MoCr in No. 221 was studied in DFT (r2SCAN), where its molybdenum site moment equals -0.51 μB and its chromium site moment equals 0.82 μB.